crystal; case; method; remark; eΦ at an adsorbate coverage of 4.3 per nm² [eV]; average net Bader charge on each adsorbate at 4.3 nm^-2 [e]
adlayer of cod on Al/Cu-terminated θ-CuAl2(101); 1.88 nm² cell, cod: 1,5-cyclooctadiene; rev-vdW-DF2; a forced packing, past saturation; 4.36; -1.23